At the r²SCAN level, BaAg₈As₄ (I4/m) shows a plasma frequency of 2.61 eV, an RMS Fermi velocity of 4.40 ×10⁵ m/s, an interconnect figure of merit ρλ of 32.8 ×10⁻¹⁶ Ω m², a minimum plasma frequency of 1.59 eV, a Drude plasma energy (maximum over directions) of 3.91 eV and a resistivity × MFP along the best axis of 15.0 ×10⁻¹⁶ Ω m².

At the r2SCAN+rVV10 level, Y₈SnSb₅ (I-4) shows a plasma frequency of 1.63 eV, an RMS Fermi velocity of 2.22 ×10⁵ m/s, an interconnect figure of merit ρλ of 45.4 ×10⁻¹⁶ Ω m², a minimum plasma frequency of 1.62 eV, a Drude plasma energy (maximum over directions) of 1.65 eV and a resistivity × MFP along the best axis of 45.2 ×10⁻¹⁶ Ω m².

At the r²SCAN level, DyB₂C₂ (P4/mbm) shows a plasma frequency of 5.33 eV, an RMS Fermi velocity of 8.02 ×10⁵ m/s, an interconnect figure of merit ρλ of 14.9 ×10⁻¹⁶ Ω m², a minimum plasma frequency of 5.32 eV, a Drude plasma energy (maximum over directions) of 5.33 eV and a resistivity × MFP along the best axis of 13.9 ×10⁻¹⁶ Ω m².

According to r²SCAN, Ti₅Ga₂Sb (I4/mcm) has a plasma frequency of 2.30 eV, an RMS Fermi velocity of 2.14 ×10⁵ m/s, an interconnect figure of merit ρλ of 21.5 ×10⁻¹⁶ Ω m², a minimum plasma frequency of 2.17 eV, a Drude plasma energy (maximum over directions) of 2.37 eV and a resistivity × MFP along the best axis of 20.3 ×10⁻¹⁶ Ω m².